We ran RPBE ΔSCF on r2SCAN+rVV10 geometries on a Co atom (bonded to 7 C, and to 2 Co of the surface) of intact adsorbed CoCp(CO)2 on bare (0001)-oriented cobalt surface (coverage = 1.19/nm2) (remark: not checked against measurements; less sure for a transition metal in a compound) and found that its core-level Co 2p3/2 binding-energy shift (relative to Co bonded to 7 C in gaseous CoCp(CO)2, after adding the adsorbate-free surface's work function) is -2.44 eV.